Simulation summary

## LiNbO3-type ZnGeO3 (R3c)
PBE results
electron effective mass: 0.19 m_e

## Sn2Si7C (P1), -2.4% biaxial strain in the (001) plane
PBEsol results
remark: doubtful: it relaxed to a cell whose proportions differ from the given one's by over 8%
volume: 19.2 Å³/atom

## cubic double perovskite MgSr<sub>2</sub>TeO<sub>6</sub>
r2SCAN results
formation energy: -2.55 eV/atom

## GePb<sub>3</sub> (P-4m2), at a pressure of 2 GPa
PBE+D3(BJ) results
remark: doubtful
mean Fermi velocity: 5.859 10⁵ m/s

## Mg<sub>5</sub>ZnO<sub>6</sub> (P31m), at a pressure of 5 GPa
HSE06@PBE results
theoretical band gap: 4.83 eV

## Ba<sub>2</sub>Cu<sub>3</sub>As<sub>2</sub>O<sub>2</sub> (I4/mmm)
PET-OMat-S (machine-learned potential) results
volume: 18.7 Å³/atom

## CoFe (Pm-3m), +3% uniaxial strain parallel to [111]
WC results
remark: doubtful
mean Fermi velocity: 3.560 10⁵ m/s

## BaPbSn<sub>2</sub>O<sub>6</sub> (P4/mmm)
MACE-MPA-0 (machine-learned potential) results
bulk modulus: 137 GPa